Calculated properties

YPdZnGa2 (#119); MACE-MPA-0 (machine-learned potential); K_0 75 GPa
Cd2Nb2S7 (#12); r²SCAN+rVV10; electron effective mass 0.39 m_e
MnPbO3 (#148); r2SCAN meta-GGA; computed bandgap energy 2.16 eV
HfCoGa5 (#123); PET-OMat-S (machine-learned potential); volume 16.2 Å³/atom